Calculated properties

GGA-PBEsol run on chlorine grain-boundary diffusion along the CSL Σ5 (310)[001] symmetric tilt boundary in face-centred cubic copper (remark: the same calculation in r2SCAN missed its lab check) finished: ΔE_sub of Cl relative to the most stable Cl state there = 0.00 eV, energy of the Cl–vacancy complex on Cu sites above the most stable Cl configuration there = 0.03 eV, interstitial or interstitialcy Cl defect energy, with the most stable Cl state there as zero = 0.29 eV
CCSD(T)//ωB97X-D3(BJ) run on gas-phase exchange SiH2(CH3)2 + SiH4 = 2 SiH3CH3 (remark: not checked against measurements) finished: activation enthalpy at 298 K relative to the separated reactants on the singlet surface = 297.1 kJ mol⁻¹
RPBE//r2SCAN+rVV10 run on mono-H-terminated Ge(111), one H per top-layer Ge, etch step (*Ge)GeCl3 + Cl(g) → *Ge• + GeCl4(g) (Cl• breaking the last Ge-Ge back bond), 1.25 nm² surface cell (remark: r2SCAN+rVV10 missed its lab check on barriers; a barrierless path may exist; any barrier to the etchant's arrival is left out; its electronic state is in doubt; semilocal DFT tends to lower or remove radicals' barriers; the saddle covers only a later part of the step; the saddle covers only part of the step) finished: reverse barrier height referenced to the adsorbed products = 0.45 eV
LAK on r2SCAN geometries run on amorphous In-Ga oxide (In:Ga = 1:2), metal with a share of the trapped electrons at an O vacancy (charge 0) (remark: such values missed their lab check, which had only other elements; a learned potential made the glass; some sites may ionize in a larger cell; some sites include a lasting rearrangement of the glass) finished: average absolute ¹¹⁵In quadrupole coupling constant C_Q over 25 sites occupied by In = 304 MHz, magnitude of the ¹¹⁵In NQCC C_Q, lowest of 25 In-occupied sites = 113 MHz, highest absolute value of C_Q(¹¹⁵In) across 25 sites occupied by indium = 493 MHz, 1σ variation over 25 In sites in the unsigned ¹¹⁵In NMR quadrupolar coupling C_Q = 98 MHz, ¹¹⁵In C_Q magnitude (mean of the 5 sites with 3 O neighbors) = 368 MHz, ¹¹⁵In C_Q magnitude (mean of the 14 sites with 4 O neighbors) = 277 MHz